DFT results

| compound | symmetry | theory | result | lab value |
|---|---|---|---|---|
| Ca3Ga3As4 | P2/m | DFT-r2SCAN | theoretical density 4.39 g/cm³; ΔE vs. competing phases 21 meV/atom; cohesive energy per atom 3.56 eV per atom | - |
| Mn6SiB | Pmc21 | DFT-r2SCAN | theoretical density 6.18 g/cm³; cohesive energy per atom 3.94 eV per atom; density of states at the Fermi level 0.607 per eV per atom | - |
| InTe (indium(II) telluride) | P6_3/mmc | r2SCAN+rVV10 | theoretical density 5.60 g/cm³; cohesive energy per atom 3.01 eV per atom | InTe (I4/mcm): density = 6.29 g/cm³ (298 K) |
| Ni2Ga2O5 | C2 | r2SCAN+U | theoretical density 6.28 g/cm³; ΔE vs. competing phases 23 meV/atom | - |